Simulation summary

crystal & symmetry & system & functional & remark & result \\
\hline
NH$_3$(ad) on a Ru(0001) slab preloaded with 1.9 C5H4Et groups per nm² & - & A = 1.59 nm² & r2SCAN+rVV10//rev-vdW-DF2 & the same calculation in rev-vdW-DF2 missed its lab check on clean surfaces; the clean surface's cell may differ in width & adsorption energy difference from the bare surface (positive if weaker) 0.40 eV \\
surface reaction Al(N(CH$_3$)$_2$)(ads) + H(ads) → Al(ads) + HN(CH$_3$)$_2$(ads) on IrAl(110) with Al/Ir termination & - & - & r2SCAN+rVV10//rev-vdW-DF2 & the same calculation in rev-vdW-DF2 missed its lab check; the saddle has no imaginary mode on a rigid slab; the saddle is only one stage's, and another may be higher; DFT didn't follow the whole path & activation barrier from reactants adsorbed at infinite separation 1.45 eV \\
wurtzite AlN containing 16.7 at.% gadolinium relative to total cations & - & (0001) film, +1% biaxial strain, one Al$_{40}$Gd$_8$N$_{48}$ SQS & DFT-r2SCAN & the same calculation in r2SCAN+rVV10 missed its lab check & electromechanical coupling factor kt² 9.1 % \\
non-crystalline Si$_4$O$_5$N$_2$ & - & one CO molecule, in the ring of 6 Si, 1 N and 5 O forming one cell's limiting constriction, whose centre lies 1.98 Å from the nearest atom of the undistorted network, shortest contact 2.39 Å for C···O & rev-vdW-DF2 on r2SCAN+rVV10 geometries & not checked against measurements; a learned potential made the glass; for the intact gas, which may also react with the glass & permeation barrier (highest point on the lowest-barrier path through the glass, relative to the free gas) 1.60 eV \\
Mo(CH$_3$)F$_4$* → MoF$_4$* + CH$_3$* on Mo(110) & - & - & harmonic transition-state theory on rev-vdW-DF2 & this method missed its lab check on barriers & log₁₀ of the forward rate constant k$_f$ (s⁻¹) at 200 °C 6.6; log₁₀ of the forward rate constant k$_f$ (s⁻¹) at 300 °C 7.8; log₁₀ of the forward rate constant k$_f$ (s⁻¹) at 400 °C 8.6; log10 k$_b$ (s⁻¹ per site, unit coverages) at 300 °C -0.1 \\
amorphous indium gallium zinc oxide with an atomic ratio of In:Ga:Zn = 4:2:3 & - & O atom (neighbours Zn at 2.02 Å (which has 5 O), Zn at 2.04 Å (4 O), In at 2.17 Å (6 O), In at 2.21 Å (5 O)), pristine, quenched model 3, 1 eV broadening, energies calibrated against the measured ZnO peak & LAK with a full core hole on r2SCAN geometries & not checked against measurements; a learned potential made the glass & X-ray absorption cross-section σ at O K-edge peak 1 of 4 1.22 Mb; maximum cross-section σ$_{max}$ of O K-edge absorption peak 2 of 4 0.68 Mb; oxygen K-edge X-ray absorption cross section at peak 3 of 4 0.57 Mb; cross section at the 4th of 4 maxima in the O K-edge XANES 0.56 Mb \\
Ir & Fm$\bar{3}$m, no. 225 & substitutional Cu atom & LAK + defect scattering theory & - & dilute-limit defect resistivity per at.% 3.80 μΩ cm per at.% \\
adsorbed CO on Pt(111) & - & - & rev-vdW-DF2 & - & change in zero-point energy upon adsorption 0.05 eV; net adsorbate charge (Bader partitioning of the electron density) -0.20 e; adsorbate-induced work function change, one adsorbate per 1.29 nm² 0.20 eV; harmonic ν$_{max}$ of the adsorbate 1740 1/cm \\